α-CsSO$_{2}$F was studied in DFT-HSE06, where its calculated smallest direct gap equals 6.280 eV.

Within PBE+D3(BJ), a sheet of BiSbTe3 (R3m) (1 layer) is found to have a mean NN distance of 3.051 Å, a geometric thickness (center to center of the outermost atoms) of 7.499 Å and a unit-cell parameter a of 4.293 Å.

Within MACE-MPA-0 (machine-learned potential), a (010)-oriented Sb$_{4}$SeTe$_{5}$ surface (Cm, no. 8) (8.5 Å thick film) is found to have a surface energy σ of 0.22 J m⁻².

An ultrathin sheet of Al$_{2}$TeSe (R3m, no. 160) (3-layer stack) was studied in PBE+D3(BJ), where its mean NN distance equals 2.549 Å, its geometric thickness (center to center of the outermost atoms) equals 21.61 Å and its average interlayer spacing equals 8.299 Å.

a (110)-oriented YScInN$_{3}$ surface (I4mm, no. 107) (7.0 Å thick film) was studied in DFT-PBEsol, where its IP equals 3.75 eV.

Within MACE-MPA-0 (machine-learned potential), TiNbRu$_{2}$ (P4/mmm, no. 123) is found to have a bulk modulus B of 221 GPa.

Within rev-vdW-DF2, a chlorine dopant on a sulfur site in Hf$_{2}$SSe$_{2}$Te (P3m1, no. 156) (25% Cl substitution) (remark: doubtful) is found to have a density of states within about 0.4 eV of the Fermi energy of 0.263 states/eV per atom.

Within revPBE, an ultrathin sheet of Ta$_{2}$Te$_{3}$S (remark: doubtful: it includes the strain energy of another functional's geometry) is found to have a mixing energy relative to isostructural TaS$_{2}$ and TaTe$_{2}$ sheets of -9.06 meV/atom.

Li$_{3}$PSe$_{4}$ (I$\bar{4}$2m, no. 121) was studied in DFT-PBE, where its elastic Debye temperature θ$_{D}$ equals 205.4 K.

Within DFT-PBE, Hf3ZrN4 (Imm2) is found to have a mean atomic volume of 11.9 Å3/atom.

The (101) surface of Bi2O2Te (I4/mmm) (3.8 Å film) was studied in DFT-PBEsol, where its EA equals 3.68 eV.

Within DFT-PBEsol, a (010)-oriented MnCoP surface (Pnma, no. 62) (6.8 Å thick film) is found to have a net magnetic moment μ of 0.97 μB per atom.